First-principles data

## Ba3Ga10GeO20(100) slab (space group C2/m), top layer 2 O, then Ba
DFT-r2SCAN results
filled surface states above valence top: 0.15 eV
empty surface states below conduction bottom: 0.33 eV
tensile surface stress averaged over directions: 2.8 N/m

## titanite-type CaGe2O5 (space group C2/c), (100) surface, ending in O over O and CaGe2O
DFT-r2SCAN results
filled surface states above valence top: 0.31 eV
empty surface states below conduction bottom: 0.15 eV
tensile surface stress averaged over directions: 2.4 N/m

## LaF3 (space group P-3c1), (10-11) surface, ending in F over half a plane of F, half a plane of F and La
DFT-r2SCAN results
filled surface states above valence top: 0.34 eV
tensile surface stress averaged over directions: 0.7 N/m

## BaMg2F6(100) slab (space group P4/mmm), top layer a half-occupied layer of BaF2, then Mg2F4
DFT-r2SCAN results
filled surface states above valence top: 0.19 eV
empty surface states below conduction bottom: 0.94 eV
tensile surface stress averaged over directions: 1.2 N/m

## Y2FeCrO6(111) slab (space group P21/c), top layer O, then 3 O
r2SCAN+U results
filled surface states above valence top: 0.27 eV
tensile surface stress averaged over directions: 1.4 N/m

## BaSr2V2O8(01-15) slab (space group R-3m), top layer 3 O, then O
DFT-r2SCAN results
filled surface states above valence top: 0.20 eV
tensile surface stress averaged over directions: 0.8 N/m

## silica(001) slab (space group P-1), top layer O, then Si
DFT-r2SCAN results
filled surface states above valence top: 3.10 eV
empty surface states below conduction bottom: 0.83 eV
tensile surface stress averaged over directions: 0.1 N/m

## Ba2CaMoO6(110) slab (space group Fm-3m), top layer 2 O, then Ba2CaMoO2
DFT-r2SCAN results
filled surface states above valence top: 0.37 eV
tensile surface stress averaged over directions: 0.2 N/m

## Cs2CrH4F10 (space group P21/c), (10-1) surface, ending in F over F and H
r2SCAN+U results
filled surface states above valence top: 0.33 eV
tensile surface stress averaged over directions: 0.1 N/m

## MnGa2F6(010) slab (space group C2/c), top layer 2 F, then 2 F and 2 Ga
r2SCAN+U results
filled surface states above valence top: 0.36 eV
empty surface states below conduction bottom: 0.15 eV
tensile surface stress averaged over directions: 0.0 N/m

## Sr2Mg(BO3)2(20-1) slab (space group C2/m), top layer BO, then Sr
DFT-r2SCAN results
filled surface states above valence top: 0.70 eV
empty surface states below conduction bottom: 0.24 eV
tensile surface stress averaged over directions: 2.0 N/m

## BaW2O6(021) slab (space group C2/m), top layer 2 O, then W
r2SCAN+U results
filled surface states above valence top: 0.18 eV
tensile surface stress averaged over directions: -0.4 N/m

## La3AgSnS7 (space group P63), (11-20) surface, ending in La over S
DFT-r2SCAN results
filled surface states above valence top: 0.58 eV
empty surface states below conduction bottom: 0.67 eV
tensile surface stress averaged over directions: 0.5 N/m

## Mg5CoO6(111) slab (space group C2/m), top layer Mg2O2, then MgCoO2
r2SCAN+U results
filled surface states above valence top: 0.20 eV
empty surface states below conduction bottom: 0.45 eV
tensile surface stress averaged over directions: 1.8 N/m

## CaAl2O(BO3)2(01-18) slab (space group R-3c), top layer O, then Al, O and O
DFT-r2SCAN results
filled surface states above valence top: 0.40 eV
tensile surface stress averaged over directions: 1.3 N/m

## SrZr4(PO4)6(10-14) slab (space group R-3), top layer O, then ZrO
DFT-r2SCAN results
filled surface states above valence top: 0.90 eV
empty surface states below conduction bottom: 0.74 eV
tensile surface stress averaged over directions: 0.3 N/m